orthorhombic RbOH (rubidium hydroxide) [Cmcm, no. 63], +1% biaxial strain in the (001) plane | PBE | distance from Rb to its farthest first-shell neighbor: 3.318 Å | ε⊥ (normal to the (001) plane): -0.445 %
monoclinic Rb6ClBr5 [C2/m, no. 12], -0.5% biaxial strain in the (100) plane | r²SCAN | distance from Rb to its farthest first-shell neighbor: 4.159 Å | ε⊥ (normal to the (100) plane): 0.317 %